DFT results

* sodium calcium gadolinium fluoride NaCaGdF$_{6}$ [P3]: r2SCAN meta-GGA total magnetic moment per atom 0.00 μB per atom
* Na$_{3}$MnSiO$_{4}$(CO$_{3}$) [P2$_{1}$/m]: r²SCAN+U total magnetic moment per atom 0.00 μB per atom